Calculated properties

Within r2SCAN + transition-state theory with r2SCAN vibrations, intermetallic Al3Ta (I4/mmm, #139) (D0_22 structure, 0.2 at.% excess Al) (remark: this method missed its lab check on diffusion in compounds; a lower path may exist) is found to have a Arrhenius activation energy at 300 °C of the net-transport (not tracer) diffusivity of Ta (in the basal plane) of 4.53 eV, a log10 of the net-transport (not tracer) diffusivity of Ta in cm²/s at 100 °C (in the basal plane) of -62.5, a log10 of the net-transport (not tracer) diffusivity of Ta in cm²/s at 300 °C (in the basal plane) of -41.1, a log10 of the net-transport (not tracer) diffusivity of Ta in cm²/s at 400 °C (in the basal plane) of -35.2, a prefactor of the net-transport (not tracer) diffusivity of Ta (in the basal plane) of 0.05 cm²/s and an activation volume of the net-transport (not tracer) diffusivity of Ta (in the basal plane) of 0.82 atomic volumes.
Within r2SCAN + transition-state theory with r2SCAN vibrations, Ta2Si (I4/mcm) (0.2 at.% excess Ta) (remark: this method missed its lab check on diffusion in compounds; a lower path may exist) is found to have a Arrhenius activation energy at 300 °C of the net-transport (not tracer) diffusivity of Ta (along c) of 2.50 eV, a log10 of the net-transport (not tracer) diffusivity of Ta in cm²/s at 100 °C (along c) of -37.4, a log10 of the net-transport (not tracer) diffusivity of Ta in cm²/s at 300 °C (along c) of -25.6, a log10 of the net-transport (not tracer) diffusivity of Ta in cm²/s at 400 °C (along c) of -22.3, a prefactor of the net-transport (not tracer) diffusivity of Ta (along c) of 0.0003 cm²/s and an activation volume of the net-transport (not tracer) diffusivity of Ta (along c) of 0.29 atomic volumes.